First-principles data

Within DD-PBE0 on HSE06 geometries, a Si–vacancy defect pair (Si_B–V_B) in h-BN (P63/mmc, no. 194) (at the measured lattice, charge -3, spin 1/2, about C1 symmetry, nucleus: B with 3 N at 1.42 to 1.47 Å, 3.23 Å from the atom with the most spin) is found to have an isotropic ¹¹B hyperfine coupling constant of -0.80 MHz, an A_dip(¹¹B) (A∥ = A_iso + 2A_dip) of 1.01 MHz, a boron-11 quadrupole coupling constant (QCC) of 3.59 MHz and an atomic spin population (Voronoi partitioning) of 0.042 electrons.